Computed values

[DFT (PBEsol)] InAl3P3Sb [Pmm2], +2% uniaxial strain along [001], other dimensions held: calculated bandgap energy = 0.8 eV
[DFT (PBEsol)] NiAl2B2 [P4/mbm]: volume per atom = 10 Å3/atom
[HSE06 hybrid DFT] W3MoO12 [I4mm], (110) biaxial strain, ε = -2%: volume per atom = 14 Å3/atom
[r2SCAN meta-GGA] LaAg7O12 [Im-3]: density of states within about 0.4 eV of the Fermi energy = 0.308 states/eV per atom
[PBEsol+SOC] Pd2B [I4/mcm]: density of states within about 0.4 eV of the Fermi energy = 0.395 states/eV per atom
[DFT (PBEsol)] Zr4TaN4 [I4/m], +3% biaxial strain in the (001) plane: density of states within about 0.2 eV of the Fermi energy = 0.399 states/eV per atom, strain energy = 38.46 meV atom⁻¹, average in-plane normal stress (+ tensile, − compressive) = 15.09 GPa
[DD-r2SCANH] TlAg2BiCl6 [R-3]: calculated bandgap energy = 5.0 eV
[evGW0@r2SCAN] ZrAs2O6F2 [P-3m1], +1.2% [0001] uniaxial strain: calculated minimum vertical band gap = 7.347 eV
[PBEsol+U] LuCr2AlO6 [R3]: calculated bandgap energy = 2.4 eV
[SCAN+rVV10] Rb2TiWN4 [I-4], +2% biaxial strain in the (001) plane: calculated bandgap energy = 2.0 eV
[PET-MAD-S 1.6 (machine-learned potential)] In4TeS3 [P21]: G_Hill = 17.27 GPa, Young's modulus E in the Hill approximation = 42.51 GPa, maximum zone-centre phonon frequency ω_max of the modelled cell = 318.9 cm⁻¹, energy relative to the Pm ordering = 0.332 meV atom⁻¹, Poisson's ratio (Voigt–Reuss–Hill average) = 0.231, polycrystalline longitudinal elastic wave velocity v_l = 3.072 km s⁻¹
[r2SCAN meta-GGA] Hf2Ir2Zn [P4/mbm]: enthalpy of formation = -0.7 eV per atom
[PET-OMat-S (machine-learned potential)] Ti2Cu7 [Fmmm]: volume per atom = 13 Å3/atom
[r2SCAN meta-GGA] In2SnS [I-42d], (001) biaxial strain, ε = +3%: out-of-plane strain normal to (001) = -3.477 %
[r2SCAN+D3(BJ)] C12H16CdN2O8 [C2/m], at 6 GPa: hole eff. mass (directional harmonic avg.) = 2.359 m_0
[r2SCAN meta-GGA] brownmillerite Sr2In2O5 [Ima2], (100) biaxial strain, ε = -0.8%: longest In bond length in the first coordination shell = 2.275 Å, out-of-plane strain normal to (100) = 0.848 %
[HSE06 hybrid DFT] chalcopyrite CdSnP2 [I-42d]: volume per atom = 25 Å3/atom
[MS-B86bl] AsOF [P21]: effective mass of electrons = 1.11 m_0
[DFT (PBEsol)] MnNi5Ga4 [P4/mmm]: density of states within about 0.2 eV of the Fermi energy = 0.526 states/eV per atom, DOS spin polarization near E_F = -8.25 %, maximum local spin moment = 3.381 μB
[MACE-MPA-0 (machine-learned potential)] inverse spinel dimagnesium titanate [Imma], (010) biaxial strain, ε = -3%: strain energy = 19.40 meV atom⁻¹, average in-plane normal stress (+ tensile, − compressive) = -9.536 GPa
[mBJ] LiCrS2 [C2/m], P = 6 GPa: magnetization M = 0.0 μB/atom
[AM05] Mg3Zn3Se4Te2 [P3m1]: volume per atom = 27 Å3/atom
[mBEEF] cobalt monoboride (CoB) [I41/amd], (001) biaxial strain, ε = +1%: density of states within about 0.2 eV of the Fermi energy = 0.573 states/eV per atom
[EAM (force field)] W5Ni [Cmmm]: B_0 = 257 GPa